HSE06 on r2SCAN geometries predicts that an O atom (neighbours Ga at 1.84 Å (which has 3 O), Ga at 1.86 Å (4 O), Zn at 2.02 Å (4 O); 2.68 Å from the defect) at an O vacancy holding one H (charge 0; as H on metal; the missing O was bonded to 2 Ga and 2 Zn; nearest metals Ga at 1.8 Å, Zn at 1.8 Å, Zn at 2.5 Å, Ga at 2.6 Å and Zn at 3.3 Å) in amorphous In-Ga-Zn oxide (In:Ga:Zn = 1:1:4) (remark: not checked against measurements; a learned potential made the glass; it may ionize in a larger cell; this form is never the stable one in HSE06) has an isotropic hyperfine interaction constant of the ¹⁷O nucleus of -55.3 MHz, a ¹⁷O hyperfine tensor eigenvalue closest to zero of -42.2 MHz, a ¹⁷O hyperfine principal value (intermediate in magnitude) of -42.7 MHz and a principal ¹⁷O hyperfine coupling constant of largest magnitude of -80.8 MHz. r2SCAN predicts that a Zn atom (bonded to 5 O; 3.27 Å from the defect) at an O vacancy holding one H (charge -1; as H on metal; the missing O was bonded to 2 In and 1 Ga; nearest metals Ga at 2.0 Å, In at 2.4 Å, In at 2.4 Å, Zn at 3.1 Å and Ga at 3.1 Å) in amorphous mixed oxide of indium, gallium and zinc in the atomic proportions 2:1:3 (remark: not checked against measurements; a learned potential made the glass; it may ionize in a larger cell; metals trap two of the electrons, and in HSE06 such forms are almost never as stable as charge +1; includes a lasting rearrangement of the glass; without the cell's charged background, about 0.2 eV higher per unit of positive charge; with the core hole its sign may differ) has an initial-state contribution to the Zn 1s binding energy shift from the average over Zn atoms in the defect-free film of -0.35 eV and an initial-state Zn 1s core-level shift (CLS) from the same atom's binding energy in the pristine structure of -0.17 eV. HISS predicts that a Si-for-Y substitution in bixbyite Y₂O₃ (on the Y site with 6 O neighbours at a mean 2.28 Å, net spin 1 μB at charge 0 and 0 μB at charge -1, in a metastable form at charge -1) (remark: one charge is never the lowest (negative U); a lower electronic state was found; such values missed their lab check) has a vertical photoionisation energy for electron release from charge state -1 of 1.07 eV. HSE06 on r2SCAN geometries predicts that an O atom (of a hydroxyl; neighbours Ga at 2.10 Å (which has 6 O), In at 2.13 Å (6 O), In at 2.33 Å (5 O); H at 0.980 Å; 0.98 Å from the defect) at interstitial H (charge +1; as a hydroxyl; nearest metals Ga at 2.3 Å, In at 2.4 Å, Ga at 2.5 Å, In at 2.7 Å and Ga at 2.8 Å) in amorphous In-Ga-O with In:Ga = 1:5 (remark: such values missed their lab check; a learned potential made the glass) has a ¹⁷O NMR quadrupolar coupling parameter C_Q of 5.25 MHz and an asymmetry parameter η of the electric field gradient tensor of 0.68. harmonic transition-state theory on rev-vdW-DF2 gives the surface reaction SiHF₂_ads → SiHF_ads + F_ads on single-crystal Pt(111) (remark: this method missed its lab check on barriers) a log₁₀ of the forward rate constant kf (s⁻¹) at 200 °C of -4.9, a log₁₀ of the forward rate constant kf (s⁻¹) at 300 °C of -1.8, a log₁₀ of the forward rate constant kf (s⁻¹) at 400 °C of 0.3 and a log10 of the reverse rate constant in s⁻¹ at 300 °C, per site at unit coverages of 10.8. PBEsol predicts that polar orthorhombic (Pca21) ZrO2 with N on 3.12% of the anion sites and F on 3.12% of the anion sites (stress-free, Zr32O60N2F2 cell) (remark: not checked against measurements) has a calculated band gap (counting any defect levels) of 3.67 eV. r2SCAN with HSE06 band edges gives a Pt interstitial defect in Dy₂O₃ (dysprosium oxide) in Ia3̄ (in the growth that favours it most, with chemical potentials relative to the elements of 0 eV for Pt) (remark: a lower state may be missing; an unsure finite-size correction; the guest's 4f shell is frozen; not checked against measurements) a formation energy E_f of the defect with charge +4 for a Fermi level at the top of the valence band of -3.97 eV and a formation energy E_f of the defect with charge +3 for a Fermi level at the top of the valence band of -2.55 eV. ωB97M-V//ωB97X-D3(BJ) predicts that the gas-phase dissociative electron attachment e⁻ + PH2(hmds) → PH(hmds)⁻ + H (hmds: bis(trimethylsilyl)amido) (remark: not checked against measurements) has a 0 K thermochemical threshold energy of 2.01 eV. r2SCAN predicts that silicon-doped AlP (F-43m) with a dopant concentration of 3.8×10²⁰ atoms/cm³ (1.56% of the phosphorus replaced) (periodic array of neutral dopants, at the undoped r2SCAN lattice, a competing form, site symmetry 3m) (remark: not checked against measurements) has a relative energy ΔE with respect to the lowest-energy configuration of site symmetry -43m of -0.02 eV, an average Si nearest-neighbor distance of 2.443 Å, a min. NN distance of Si of 2.407 Å, a maximum Si–ligand bond length of 2.551 Å, a Si offset from the regular lattice position of 0.09 Å and a total magnetization per dopant atom of 1 μ_B. PBEsol ΔSCF on r2SCAN+rVV10 geometries predicts that an N atom (in NH; bonded to H, and to 3 Ir of the surface) of the adsorbed product of the step NH2* → NH* + H* (earlier: NH2 is adsorbed alone) on bare Ir(111) (coverage 0.98 per nm²) (remark: the product may have lower forms) has a N 1s binding energy (referenced to the Fermi level, calibrated to one measured line) of 398.40 eV. ωB97X-D3(BJ) predicts that the gas-phase protonolysis TS for IrCl₃ + H₂O₂ → Ir(OOH)Cl₂ + HCl (triplet path) has an absolute value of the imaginary frequency of 644 1/cm, a Hirshfeld group charge Q of the atoms originating from the first reactant of 0.00 e and a total spin population on the atoms of the first reactant of 1.82. rev-vdW-DF2 predicts that the band of the twist of GeH2 bonded to two Ge (one mode per cell) at the reacting site after the step Ge2H6(g) → Ge2H5* + H* (at the two atoms of one dimer (bare Ge and bare Ge)) on otherwise H-covered Si(001)-2×1 (2.4 nm² cell) (remark: not checked against measurements; the product may have lower forms) has an IIR per cell (E ⊥ surface) of 8.9 km/mol.